DFT results

formula  symmetry  case  theory  remark  surface energy [J/m²]  measured
ordered Sn0.5Ge0.5O2  Cmmm  (010) surface, film thickness 9.8 Å  BLYP  doubtful: it includes the strain energy of another functional's geometry  0.79  -
NbWCr2N2  P4mm  (110) surface, film thickness 8.5 Å  DFT-LDA  doubtful: it includes the strain energy of another functional's geometry  2.39  -
rutile-type silica  -  (100) surface, film thickness 8.5 Å  BKS (force field)  -  3.04  SiO2 (phase not stated): mean surface energy = 0.287 J/m²
β-silicon nitride  P6_3/m  (0001) surface, film thickness 7.3 Å  LAK  doubtful: it includes the strain energy of another functional's geometry  3.01  Si3N4 (phase not stated): mean surface energy = 1.8 J/m² (powder, clean, not oxidised)
Hf2P2S  P-3m1  (11-20) surface, film thickness 5.6 Å  GGA-PBEsol  -  0.79  -
bcc iron  -  (111) surface, film thickness 4.9 Å  revPBE  doubtful: it includes the strain energy of another functional's geometry  2.59  Fe (Im-3m): mean surface energy = 2.1 J/m² (generally measured just below the melting point)
RhSn  P213  (001) surface, 5.1 Å film  PET-OMat-S (machine-learned potential)  -  0.92  -
InBSb2  P3m1  (11-20) surface, film thickness 6.1 Å  PET-MAD-S 1.6 (machine-learned potential)  -  0.21  -